Computed values

## GaN, sheet
LDA results
lowest zone-center optical phonon frequency (negative if imaginary): 313.9 1/cm

## wurtzite CuCl in P6₃mc, +3% biaxial strain in the (0001) plane
GFN1-xTB (tight binding) results
lowest zone-center optical phonon frequency (negative if imaginary): 49.37 1/cm

## Ti₂PbBaO₆ in Pmm2
GGA-PBEsol results
lowest zone-center optical phonon frequency (negative if imaginary): -40.83 1/cm
relative permittivity ε_r (electronic contribution, averaged over directions): 6.775
n_avg (long-wavelength limit, mean over directions): 2.603

## double perovskite Ba2ScNbO6 in Fm-3m
GGA-PBE results
lowest zone-center optical phonon frequency (negative if imaginary): 102.8 1/cm